formula & symmetry & method & result \\
\hline
Y$_2$ScIn & No. 44 & r2SCAN & states at the Fermi level 0.94 per eV per atom \\
CsCO$_2$N$_6$ & No. 14 & r2SCAN & bulk modulus 13 GPa \\
KSb & No. 14 & r2SCAN+rVV10 & electrons per atom (filled shells, K 3p) 6.0; band centre from the valence band top (filled shells, K 3p) -14.72 eV; electrons per atom (filled shells, Sb 5s) 1.7; band centre from the valence band top (filled shells, Sb 5s) -8.67 eV; electrons per atom (filled shells, Sb 5p) 3.9; band centre from the valence band top (filled shells, Sb 5p) -1.81 eV \\
beta-PbAlO(BO$_3$) & - & r2SCAN shifted to the HSE06 gap & refractive index at long wavelengths 1.96; electronic permittivity 3.84; refractive index at 589 nm 2.01; birefringence at long wavelengths 0.078; birefringence at 589 nm 0.096; Abbe number 27 \\